Calculated properties

HSE06 run on β-trisilicon tetranitride, rhenium atom occupying a silicon lattice site, charge +2, spin 1/2, about Cs symmetry finished: net spin on all the N atoms = 0.27 electrons, net spin on all the Re atoms = 0.66 electrons, net spin on all the Si atoms = 0.07 electrons